Calculated properties

compound  symmetry  method  average DOS within approximately ±0.2 eV of the Fermi level [states/eV per atom]
hexagonal Li₂Pt  P6₃/mmc, #194  DFT-LDA  0.146